Computed values

Q: What does rev-vdW-DF2 give for Hf in place of one Ni atom 1.7 Å below the ferromagnetic Ni(100) surface (remark: this method missed its lab check on pure metals)?
A: The substitution energy (Hf taken from solid Hf, Ni returned to ferromagnetic solid Ni) is -1.44 eV and the segregation energy (from the like site 5.2 Å deep, negative if this site is favored) is -0.16 eV.

Q: What does LAK on r²SCAN geometries give for a Zn atom (bonded to 5 O at 1.91 to 2.50 Å) in amorphous In-Ga-Zn oxide (In:Ga:Zn = 1:4:1) (defect-free, quenched sample 7) (remark: such values missed their lab check; a learned potential made the glass)?
A: The quadrupole coupling C_Q of ⁶⁷Zn is -29.5 MHz.

Task: estimate the rev-vdW-DF2 result for the reaction Ru(acac)3(g) + 27/10 SiH4(g) → Ru(s) + 27/10 SiH3OC(CH3)(CHC(CH3)(O))(g) + 3/10 CO2(g) + 6/5 CH4(g) (acac: acetylacetonate) (remark: this method missed its lab check, putting depositions too far uphill).
Answer: electronic reaction energy -2.57 eV, reaction free energy with each gas at 1 bar (200 °C) -3.00 eV, reaction free energy with each gas at 1 bar (300 °C) -3.13 eV and reaction free energy with each gas at 1 bar (400 °C) -3.25 eV

Task: estimate the r²SCAN+rVV10//rev-vdW-DF2 result for the reaction RuCl4* → RuCl3* + Cl* on Al-terminated RuAl(100) precovered with 16.7 H per nm² (1.07 nm² cell) (remark: the same calculation in rev-vdW-DF2 missed its lab check on clean surfaces' barriers; the layer rearranges into a higher form than its reference, and a lower one may exist; it may split as it lands; may be bound too weakly, as this method favours another spin).
Answer: activation barrier from the adsorbed reactant 0.96 eV

Task: estimate the DFT (PBEsol) result for the band of the bend of OH bonded to two Zr (the 3rd highest in wavenumber of 4 such; 3 modes per cell) at the reacting site after the step O-H* + MoO2Cl2 → O-MoO2Cl* + HCl on hydroxylated monoclinic ZrO2(001), with 7.5 bridging OH per nm² (1.1 nm² cell) (remark: such values missed their lab check in r2SCAN+rVV10; the product may have lower forms).
Answer: harmonic wavenumber (intensity-weighted mean) 754 cm-1

Q: What does DFT (r2SCAN) give for Os_Ag at the ISF on the (111) plane in Ag (Fm-3m) (remark: not checked against measurements)?
A: The segregation energy (on the site nearest the fault plane, negative if bound) is 0.067 eV and the segregation energy (on the lowest site near the fault, negative if bound) is 0.002 eV.

Q: What does PBEsol on HSE06 geometries give for the In-Li pair (InGa–LiGa) in beta-Ga2O3 (C2/m) (charge state -1, total spin 1/2, Ga sites with CN = 4 (avg. Ga–O 1.84 Å) and CN = 6 (avg. 2.00 Å), point group ≈ C1)?
A: The net spin on all the Ga atoms is -0.01 electrons, the net spin on all the In atoms is 0.00 electrons, the net spin on all the Li atoms is 0.00 electrons and the net spin on all the O atoms is 1.01 electrons.

Task: estimate the HSE06 on r²SCAN geometries result for I-doped CdTe (F-43m, 9.0×10²⁰ cm⁻³, 6.25% of Te sites substituted) (neutral dopants in a periodic supercell, lattice constants fixed at the undoped r2SCAN+rVV10 values, without SOC) (remark: not checked against measurements; the sampled k-points may miss some valleys).
Answer: Fermi level above the conduction band edge 1.216 eV

Task: estimate the r²SCAN ΔSCF on r²SCAN+rVV10 geometries result for a C atom (in C9H17N2Zr; bonded to 3 H and N; one of 4 alike) of the adsorbed product of the step O-H* + ZrCp(NMe2)3 → O-Zr(C5H5)(NMe2)2* + HNMe2 on α-cristobalite SiO2(101) with 4.9 single silanols per nm² (coverage 0.61 per nm²) (remark: not checked against measurements; the product may have lower forms).
Answer: core-level C 1s binding-energy shift (relative to C bonded to 3 H and N in gaseous ZrCp(NMe2)3) 0.38 eV

Task: estimate the binary-encounter-Bethe (BEB) theory on G0W0 levels//ωB97X-D3(BJ) result for gaseous SnH2(thf) (name: dihydrido(tetrahydrofuran)tin) (remark: not checked against measurements).
Answer: total electron-impact ionization cross section at 50 eV 17.6 Å², total electron-impact ionization cross section at 70 eV 18.1 Å², total electron-impact ionization cross section at 100 eV 17.2 Å², total electron-impact ionization cross section at 200 eV 13.3 Å², total electron-impact ionization cross section at 500 eV 7.64 Å² and total electron-impact ionization cross section at 1000 eV 4.60 Å²

Q: What does optB88-vdW//rev-vdW-DF2 give for the SiH2I2* → SiH2I* + I* elementary reaction on Si-terminated IrSi ((011) facet, axes b < a < c) with an F precoverage of 5.1 per nm² (slab cell with a surface area of 1.57 nm²) (remark: not checked against measurements; it may split as it lands; a bond is so stretched that an adsorbate may be little more than its pieces; an adsorbed state may be short-lived)?
A: The reaction energy (each species adsorbed separately) is -1.66 eV.

Q: What does r²SCAN+rVV10 give for a free-standing (101) slab of tetragonal (P42/nmc) Hf0.5Zr0.5O2 with 5 cation layers (orientation given in the axes of a 3.6 × 3.6 × 5.2 Å cell, Hf planes alternating with Zr planes, 3 H2O per surface, in-plane cell area 45 Å²) (remark: this method missed its lab check; it may have no barrier to the lower form; only metastable)?
A: The surface energy (mean of both faces, relative to the crystal and free H2O at 0 K) is 0.0 J/m².

Task: estimate the r²SCAN ΔSCF on r²SCAN+rVV10 geometries result for a C atom (bonded to 3 H and C; one of 2 alike) of intact adsorbed HNEt2 on a-HfO2 with OH coverage of 6.7 nm⁻² (at a coverage of 0.84/nm²) (remark: its lab check passed, but had no case like this; one small patch, and a learned potential made the glass).
Answer: core-level C 1s binding energy (from the vacuum level of the adsorbate-free surface, calibrated to one measured line) 289.66 eV

Task: estimate the HSE06 on r²SCAN+rVV10 geometries result for monoclinic (P21/c) HfO2 with La on 12.5% of the cation sites and compensating vacancies on 3.12% of the O sites, with the dopants filling adjacent cation planes in turn, normal to the polar phase's a axis (stress-free, Hf28La4O62 cell) (remark: not checked against measurements).
Answer: highest filled level relative to the polar Pca21 phase's (aligned at the anions) 0.03 eV and lowest empty level relative to the polar Pca21 phase's (aligned at the anions) -0.26 eV

Task: estimate the r²SCAN on PBEsol geometries result for Al randomly substituted for Zr in Zr4Al3 (P6/mmm) (6.2 defects per 100 lattice sites, i.e. 11% of the Zr sublattice).
Answer: rough share of the projected density of states at the Fermi level (on Zr) 93 % and rough share of the projected density of states at the Fermi level (on Al) 7 %

Q: What does B3LYP-D4/C-PCM give for the fourth transition state in the aqueous cleavage of the Ge-O bond of Ge(OH)F2-OSiH3 (a cluster model of SiGe's oxide) by HF2⁻ (3 further explicit waters, etchant at 1 mol/L, associative path; at this point: Ge-O breaks)?
A: The Ge-O distance (bond to the leaving group) is 2.972 Å and the magnitude of the imaginary frequency is 58 cm-1.

Task: estimate the r²SCAN+rVV10//rev-vdW-DF2 result for H2O(ads) on Rh(211) with an initial EtCp coverage of 1.7 per nm² (slab cell with a surface area of 1.78 nm²) (remark: the same calculation in rev-vdW-DF2 missed its lab check on clean surfaces; the slab's lower magnetic state isn't used).
Answer: adsorption energy (negative if bound) -0.73 eV

Task: estimate the PBEsol ΔSCF on r²SCAN+rVV10 geometries result for a Ti atom (bonded to 4 O, and to Cu of the surface) of intact adsorbed Ti(OMe)4 on clean Cu(111) (at a coverage of 1.14/nm²) (remark: its lab check passed, but had no case like this; its calibration, in a metal, may not carry over; less sure for a transition metal in a compound).
Answer: core-level Ti 2p3/2 binding energy (from the Fermi level, calibrated to one measured line) 456.05 eV

Task: estimate the HISS result for the Si-H pair (Si_{Al}–H_{i}) in sapphire (Al2O3) (M_tot = 1 μ_B at q = -1, M_tot = 0 μ_B at q = -2, metastable state at q = -2) (remark: this method missed its lab check).
Answer: transition level above valence band (-1/-2) 7.98 eV and transition level below conduction band (-1/-2) 1.47 eV

Task: estimate the hybrid DFT (HSE06) result for interstitial O near the interface of amorphous HfO2 on amorphous InGaZnO4 (3.8 Å into the amorphous HfO2 from interface 1, bonded to 3 Hf at charge +2, bonded to 1 Ga + 2 Hf + 1 In at charge -2) (remark: one site in one model; the defect moves or rebonds away from this site; its depth differs with its charge; this method missed its lab check; includes rebonding).
Answer: mass-weighted displacement ΔQ between the charge states (0/-2) 32.0 amu^½ Å

Q: What does r²SCAN+rVV10 give for tin(IV) dimethylamide adsorbed on the bare (110) surface of Ta (coverage 0.81 per nm², reacted: split into SnC6H18N3 (on Ta), C2H4N (on Ta) and 2 × H (on Ta), 1 Sn-N and 2 C-H bonds opened)?
A: The nonlocal dispersion term of the adsorption energy is -1.23 eV.

Q: What does TASK on r²SCAN+rVV10 geometries give for the Pt(111)/wz-AlN(0001)/Pt(111) heterostructure under short-circuit conditions (8 cation planes thick, fcc Pt strained to fit the film, abrupt single-domain model, with 1/3 H added for each outermost cation at its top interface, polarized away from the top interface) (remark: not checked against measurements; an electrode reconstructed)?
A: The out-of-plane electric field in the film (negative if it opposes the polarization) is 0.9 MV/cm.

Q: What does PBEsol on r²SCAN geometries give for Ti diffusing by the vacancy mechanism in V2AlC (P63/mmc) (occupying the Al lattice site, associated with a missing Al atom) (remark: the same calculation in r2SCAN missed its lab check; diffusion in real samples may be far faster)?
A: The activation energy of diffusion with equilibrium vacancies (against bulk Al) is 3.97 eV.

Task: estimate the optB86b-vdW on r²SCAN geometries result for Ge diffusing by the vacancy mechanism in MoP (P-6m2) (occupying the Mo lattice site, associated with a missing Mo atom) (remark: not checked against measurements; a structure wasn't relaxed in its final electronic state).
Answer: solute-vacancy binding energy (positive if they attract) 0.29 eV